1. Ta2NbP3 [Pmc21]: MACE-MPA-0 (machine-learned potential) (remark: without LO-TO splitting) highest optical phonon frequency at Γ 389 1/cm
2. Sr3HfSn2O9 [P4/mmm]: MACE-MPA-0 (machine-learned potential) (remark: without LO-TO splitting) highest optical phonon frequency at Γ 746 1/cm
3. cubic SrF2 [Fm-3m], at 2 GPa: DFT (PBE) (remark: without LO-TO splitting) highest optical phonon frequency at Γ 283 1/cm; vs observed: SrF2 (fluorite, Fm-3m) at ambient pressure: highest zone-centre phonon = 383 cm⁻¹ (300 K)
4. Nb2TiVSi4 [Pmm2]: MACE-MPA-0 (machine-learned potential) (remark: doubtful: it relaxed to a cell whose proportions differ from the given one's by over 8%; without LO-TO splitting) highest optical phonon frequency at Γ 370 1/cm
5. Pb3ZrSn2O9 [Pmm2]: SevenNet-l3i5 (machine-learned potential) (remark: without LO-TO splitting) highest optical phonon frequency at Γ 669 1/cm
6. InAlNSb [P3m1], +1% uniaxial strain along [0001]: DFT (LDA) (remark: without LO-TO splitting) highest optical phonon frequency at Γ 659 1/cm
7. ordered Sn0.5Si1.5Ge3Pb [P31m], -2.4% biaxial strain in the (0001) plane: PET-OMat-S (machine-learned potential) (remark: without LO-TO splitting) highest optical phonon frequency at Γ 352 1/cm
8. WTiO4 [P-421m]: CHGNet 0.3.0 (machine-learned potential) (remark: doubtful: it relaxed to a cell whose proportions differ from the given one's by over 8%; without LO-TO splitting) highest optical phonon frequency at Γ 567 1/cm
9. MoSTe [R3m], -0.8% biaxial strain in the (0001) plane: optB88-vdW (remark: without LO-TO splitting) highest optical phonon frequency at Γ 398 1/cm
10. TiS2, two-dimensional (2D) nanosheet: DFT (PBEsol) (remark: without LO-TO splitting) highest optical phonon frequency at Γ 387 1/cm
11. KCaZrBiO6 [F-43m]: SevenNet-l3i5 (machine-learned potential) (remark: without LO-TO splitting) highest optical phonon frequency at Γ 790 1/cm
12. MgAlCH [P4/mmm]: PBE+D3 (remark: without LO-TO splitting) highest optical phonon frequency at Γ 887 1/cm
13. TiMoSSe3 [P3m1]: GFN1-xTB (tight binding) (remark: doubtful: it relaxed to a cell whose proportions differ from the given one's by over 8%; without LO-TO splitting) highest optical phonon frequency at Γ 349 1/cm
14. InSe [I4/mcm], on the lattice of InTe: r²SCAN+SOC (remark: without LO-TO splitting) highest optical phonon frequency at Γ 214 1/cm; vs observed: unstrained InSe (γ (3R), R3m): highest zone-centre phonon = 225 cm⁻¹ (single crystal, A1 nonpolar mode, Raman scattering)
15. ordered Sn0.125Ge0.875S [Cm]: rVV10 (remark: without LO-TO splitting) highest optical phonon frequency at Γ 305 1/cm
16. ordered PbZr0.5Ti0.5O3 [I4mm]: SevenNet-0 (machine-learned potential) (remark: without LO-TO splitting) highest optical phonon frequency at Γ 765 1/cm